With r2SCAN-D4//PBE0-D3(BJ), we obtain for the gas-phase reaction Fe(iPr-amd)3 → Fe(iPr-amd)2 + iPr-amd (iPr-amd: N,N'-diisopropylacetamidinato) (remark: not checked against measurements; a ground state's spin is unsure) a bond-breaking enthalpy at 298 K of 200.6 kJ/mol.
Calculations on the gas-phase reaction AlCpMe2 → AlMe2 + Cp with CCSD(T)//PBE0-D3(BJ) (remark: not checked against measurements) yield a bond-breaking enthalpy at 298 K of 333.9 kJ/mol.
Calculations on the gas-phase reaction SiF3Cl → SiF2Cl + F with ωB97M(2)//PBE0-D3(BJ) yield a bond-breaking enthalpy at 298 K of 666.5 kJ/mol.
Calculations on the gas-phase reaction Zr(OMe)4(OMe2) → Zr(OMe)4 + Me2O with PBE0-D3(BJ) (remark: not checked against measurements) yield a bond-breaking enthalpy at 298 K of 36.9 kJ/mol and an entropy change of the reaction at 298 K and 1 bar of 140 J/(mol K).